(111) Ti$_{2}$ReAl surface (space group Fm-3m, No. 225) by DFT (PBEsol) -> surface energy γ 2.46 J m⁻²